With HSE, we obtain for Mn6O7F5 (Amm2) a calculated lowest direct bandgap of 2.46 eV.
With r2SCAN shifted to the HSE06 gap, we obtain for MgGa2GeN4 (I-42m) a refractive index n (λ → ∞) of 2.18, an ε∞ of 4.75, a n(589 nm) of 2.24, an optical birefringence (λ → ∞) of 0.016, a birefringence at a wavelength of 589 nm of 0.020 and a Vd of 24.
With r²SCAN, we obtain for IrPdZn5 (P4/mmm) a real relative permittivity (n² − k²) at 633 nm of -9.1 and an imaginary relative permittivity (2nk) at 633 nm of 12.
With r²SCAN, we obtain for ScFe6Al6 (Immm) (remark: metallic, and in good metals electrons carry most of the heat) a ratio of bulk modulus to shear modulus of 1.44, a P-wave velocity VP of 6.99 km s⁻¹, a vt of 4.20 km s⁻¹, a Debye velocity of 4.65 km s⁻¹, a T_Debye of 578 K and a glass limit of κ_lat of 1.5 W/m-K.
Calculations on KPuO(PO4) (C2/c) with r²SCAN yield an absolute local spin moment on Pu including SOC of 3.30 μ_B and a net spin magnetic moment including spin–orbit interaction of 3.86 μB per formula unit.
With HSE, we obtain for NaY(PO4)F (C2/m) a calculated band gap Eg of 7.5 eV.
With r²SCAN, we obtain for Sc2AgSi3 (Fmmm) a mean atoms-in-molecules (AIM) charge on Sc of 1.55 e, a mean atoms-in-molecules (AIM) charge on Ag of -1.11 e and a mean atoms-in-molecules (AIM) charge on Si of -0.66 e.
Calculations on ScTiRuRh (P4mm) with r²SCAN yield a nearest-neighbour Ti–Ru distance of 2.63 Å, a nearest-neighbour Ti–Rh distance of 2.70 Å and a nearest-neighbour Sc–Rh distance of 2.77 Å.
Calculations on the 119Sn Mössbauer resonance in TiSnNbO6 (P-31c) with r²SCAN yield a Sn isomer shift relative to CaSnO3 or SnO2 of 0.97 mm/s, a QS(Sn) of 0.10 mm/s, an EFG Vzz (Sn) of -1.16 ×10²¹ V/m² and an EFG asymmetry parameter η at the Sn site of 0.00.
With r²SCAN, we obtain for CaAgZnSn2 (I-4m2) a ΔHf of -0.3 eV atom⁻¹.
With r²SCAN, we obtain for the 189Os Mössbauer resonance in Sc2Os5B4 (Pbam) a mean isomer shift δ (vs. ¹⁸⁹Ir source) of 0.27 mm/s.
Calculations on Zr6NbBi2 (P-62m) with r²SCAN yield a nearest-neighbour Zr–Nb distance of 2.73 Å and a nearest-neighbour Zr–Bi distance of 3.06 Å.
Calculations on SrMoON2 (Pmc21) with r²SCAN yield an electron effective mass along a of 0.40 m_0, a c-axis electron effective mass of 0.94 m_0 and a b-axis electron effective mass of 5.2 m_0.
Calculations on Ga4SnO7 (Pmn21) with r2SCAN+SOC yield a r2SCAN gap with SOC of 3.12 eV.
With r2SCAN shifted to the HSE06 gap, we obtain for Na2PdC2 (P-3m1) a refractive index n (λ → ∞) of 2.48, an ε∞ of 6.13, a n(589 nm) of 3.36, an optical birefringence (λ → ∞) of 0.802, a birefringence at a wavelength of 589 nm of 1.367 and a photon energy at which the direct absorption coefficient reaches 1 μm⁻¹ of 1.92 eV.
With r²SCAN, we obtain for LaSc4Mg5 (P4/mmm) a mean atoms-in-molecules (AIM) basin volume for La of 32.3 Å^3, a mean atoms-in-molecules (AIM) basin volume for Sc of 18.8 Å^3 and a mean atoms-in-molecules (AIM) basin volume for Mg of 28.2 Å^3.
With r2SCAN+rVV10, we obtain for Ba4SbAsO (Cmcm) a m*_DOS (electrons) of 0.31 m_0, an effective density of states in the conduction band at room temperature of 4.4e+18 cm^-3, an energy separation to the next conduction band of 0.45 eV, a hole effective mass mh* of 0.42 m_0, a density of states effective mass of holes of 0.92 m_0 and a hole effective density of states (Nv) at room temperature of 2.2e+19 cm^-3.
With r²SCAN, we obtain for Li4RhH6 (R-3c) a volume of 9 A^3/atom.
With r²SCAN, we obtain for NbMnGa2 (P4/mmm) a volume of 15 A^3/atom.
Calculations on PbPuF6 (R-3m) with r²SCAN yield an absolute local spin moment on Pu including SOC of 3.35 μ_B and a net spin magnetic moment including spin–orbit interaction of 3.84 μB per formula unit.
Calculations on K2PdPtO4 (Amm2) with r²SCAN yield a K 3p electron count per atom (filled states) of 6.0, a DOS-weighted average of E − E_VBM over occupied K 3p states of -12.81 eV, a Pd 4d electron count per atom (filled states) of 8.4, a DOS-weighted average of E − E_VBM over occupied Pd 4d states of -2.41 eV, a Pt 5d electron count per atom (filled states) of 7.8 and a DOS-weighted average of E − E_VBM over occupied Pt 5d states of -3.25 eV.
With r2SCAN+rVV10, we obtain for C10H6Te2 (P-1) a mean atoms-in-molecules (AIM) charge on C of -0.17 e, a mean atoms-in-molecules (AIM) charge on H of 0.08 e and a mean atoms-in-molecules (AIM) charge on Te of 0.63 e.
With r²SCAN, we obtain for the 99Ru Mössbauer resonance in La4Ru2Au (Cc) an average isomer shift relative to Ru metal of 0.07 mm/s.
Calculations on CaAg2Zn10 (Fmmm) with r²SCAN yield an absorption cross section per particle volume (C_abs/V) for a small sphere immersed in water, 400 to 700 nm of 13 μm²/μm³ and an absorption cross section per particle volume (C_abs/V) for a small sphere immersed in water, 700 to 1350 nm of 2.2 μm²/μm³.
Calculations on SrErCuTe3 (Cmcm) with r2SCAN+rVV10 yield a mean atoms-in-molecules (AIM) charge on Sr of 1.49 e, a mean atoms-in-molecules (AIM) charge on Er of 1.78 e, a mean atoms-in-molecules (AIM) charge on Cu of 0.14 e and a mean atoms-in-molecules (AIM) charge on Te of -1.14 e.
With r²SCAN, we obtain for La2Nb2O5Se2 (I4/mmm) an elastic stiffness C11 of 244 GPa, an elastic stiffness C12 of 99.4 GPa, an elastic stiffness C13 of 60.3 GPa, an elastic stiffness C33 of 132 GPa, an elastic stiffness C44 of 32.4 GPa and an elastic stiffness C66 of 81.2 GPa.
With r2SCAN+rVV10, we obtain for BaZnSe2 (P42/m) an energy above the convex hull of 150 meV per atom, an energy of cohesion of 3.80 eV atom⁻¹ and a density of 4.30 g/cm^3.
Calculations on Hf3Zr3CoAl2 (P-62m) with r²SCAN yield a magnetic moment on the zirconium atom of 0.03 μ_B and a magnetic moment on the cobalt atom of 0.07 μ_B.
Calculations on RbSrNpBr6 (P-31c) with r2SCAN+U yield a mean atoms-in-molecules (AIM) basin volume for Rb of 30.8 Å^3, a mean atoms-in-molecules (AIM) basin volume for Sr of 19.8 Å^3, a mean atoms-in-molecules (AIM) basin volume for Np of 22.5 Å^3 and a mean atoms-in-molecules (AIM) basin volume for Br of 46.2 Å^3.
Calculations on TiTaPd2 (P4/mmm) with r²SCAN yield a net spin moment of 0.0 μB/atom.
Calculations on HoMgSn (I4/mmm) with r²SCAN yield an EFG Vzz (Mg) of 0.47 ×10²¹ V/m², an EFG asymmetry parameter η at the Mg site of 0.23, a magnitude of e²qQ/h at the Mg site of 2.28 MHz, a max. NQR freq. (Mg) of 0.677 MHz, an EFG Vzz (Sn) of 6.53 ×10²¹ V/m² and an EFG asymmetry parameter η at the Sn site of 0.00.
With r²SCAN, we obtain for Ag2Zn3Al3 (R32) a volume of 16 A^3/atom.